Simulation summary

Calculations on the reaction Co(CH3CH(CH2)NC(CH3)NCH(CH3)CH3)(iPr-amd)* → Co(iPr-amd)* + CH3CH(CH2)NC(CH3)NCH(CH3)CH3* on Al/Co-terminated CoAl(110) (iPr-amd: N,N'-diisopropylacetamidinate) with r2SCAN+rVV10//rev-vdW-DF2 (remark: this method puts whole depositions too far uphill; the energy of spin polarization is rev-vdW-DF2's; the program warned about an electronic state; the slab's lower magnetic state isn't used) yield a ΔE_rxn (species adsorbed separately) of -1.24 eV.
With r2SCAN+rVV10, we obtain for the reaction OctSH → C8H17S* + H* (by C-H scission; OctSH = 1-octanethiol) on bare Mo(110) slab (1.54 nm² periodic slab model) (remark: not checked against measurements) an energy of the adsorbed products relative to the separated reactants of -2.78 eV.
Calculations on the etch step *OH + *OH → *O + H2O(g) (H2O forming from OH and a neighbouring OH; once the site has reacted with 2 HF) on clean a-HfO2 (in-plane supercell area: 1.19 nm2) with rev-vdW-DF2//r2SCAN+rVV10 (remark: not checked against measurements; one patch of a glass that a learned potential made; other bonds change too; the initial surface may have a lower form) yield a ΔE to separated products, best site found of 0.95 eV.
Calculations on the bond-breaking step that turns adsorbed AlBrCl2 into adsorbed AlBrCl plus chlorine adatom on Al/Sc-terminated Al3Sc(111) with r2SCAN+rVV10//rev-vdW-DF2 (remark: this method puts whole depositions too far uphill) yield a ΔE_rxn (species adsorbed separately) of -0.13 eV.
With ωB97M-V//r2SCAN+rVV10, we obtain for the reaction Ru(PhEt)(Et-chd·H)* + H2 → Ru(Et-chd·H)(H2)* + PhEt on amorphous SiO2 with 4.1 OH per nm², carrying the product of O-H* + Ru(PhEt)(Et-chd) → O-Ru(PhEt)(Et-chd·H)* (1.45 nm² cell) (remark: not checked against measurements; one patch of a glass that a learned potential made; the precursor's own reaction is doubtful; the slab has a lower form) a net reaction energy with reactants and products at infinite separation of 1.59 eV.
Calculations on the reaction Al(N(CH3)2)* + H* → Al* + HN(CH3)2* on Al-terminated θ-CuAl2(001) with r2SCAN+rVV10//rev-vdW-DF2 (remark: this method puts whole depositions too far uphill) yield a ΔE_rxn (species adsorbed separately) of -0.21 eV.
With RPBE//rev-vdW-DF2, we obtain for the surface reaction SiFI3* → SiI3* + F* on the Ni-terminated δ-Ni2Si(100) surface (axes b < a < c) (remark: not checked against measurements) a ΔE_rxn (species adsorbed separately) of -0.64 eV.
Calculations on the reaction [C2H5O]* + Ru(dmbd)(CO)3 → [C2H5O]Ru(dmbd)(CO)2* + CO (Ru(dmbd)(CO)3 = tricarbonyl(2,3-dimethylbutadiene)ruthenium) at a full inhibitor layer of ethanol (bound by EtOH → C2H5O* + ½ H2; 5.7 per nm²) on bare Ru(0001) (1.57 nm² cell) with rev-vdW-DF2//r2SCAN+rVV10 (remark: not checked against measurements; other bonds change too; the separated products may be too high) yield a net reaction energy with reactants and products at infinite separation of 1.42 eV.
With r2SCAN+rVV10//rev-vdW-DF2, we obtain for cyclo[CH(SiCl3)CHCHCHCH]* → cyclo[CH(SiCl2)CHCHCHCH]* + Cl* on the Sc/Si-terminated ScSi(010) surface (axes c < a < b) (remark: not checked against measurements; the program warned about an electronic state) a ΔE_rxn (species adsorbed separately) of -2.45 eV.
With RPBE//rev-vdW-DF2, we obtain for the reaction SiOC(CH3)(CHC(CH3)(O))* → acac* + Si* on Si-terminated PtSi(011) (axes b < a < c) (acac: acetylacetonate) (remark: not checked against measurements) a ΔE_rxn (species adsorbed separately) of 0.14 eV.
Calculations on the reaction CCHCHCHCC* → CHCHCHC* + C2* on Al-terminated Al3Ti(110) with rev-vdW-DF2 (remark: not checked against measurements) yield a ΔE_rxn (species adsorbed separately) of -0.04 eV.
With optB88-vdW//rev-vdW-DF2, we obtain for Al(CH3CH(CH2)CH3)3Cl* → Al(CH3CH(CH2)CH3)3* + Cl* on the Al/Ni-terminated NiAl(110) surface (remark: this method puts whole depositions too far uphill) a ΔE_rxn (species adsorbed separately) of 0.09 eV.
With r2SCAN+rVV10//rev-vdW-DF2, we obtain for the reaction CH2C* → CH2* + C* on Si/Ti-terminated C54-TiSi2(131) (axes a < b < c) (remark: not checked against measurements; the surface itself rearranges) a ΔE_rxn (species adsorbed separately) of 0.33 eV.
Calculations on the reaction Ta(CH3CH(CH2)CH3)I4* + H* → TaI4* + CH3CH(CH3)CH3* on Al-terminated Al3Ta(110) with RPBE//rev-vdW-DF2 (remark: this method puts whole depositions too far uphill) yield a ΔE_rxn (species adsorbed separately) of -2.18 eV.
With rev-vdW-DF2, we obtain for the reaction CH2NH2* → CH2* + NH2* on Cu(111) (remark: not checked against measurements) a ΔE_rxn (species adsorbed separately) of 0.54 eV.
With rev-vdW-DF2//r2SCAN+rVV10, we obtain for the etch step (*Si)2(*SiF)SiF + F2(g) → (*Si)(*SiF)SiF2 + *SiF (F2 breaking the Si-Si back bond; biaxially strained by +2%) on fluorine-passivated Si(100)-2×1 surface with one fluorine atom on each dimer atom (lateral cell size: 1.23 nm²) (remark: not checked against measurements) a product energy relative to the separated reactants of -6.90 eV.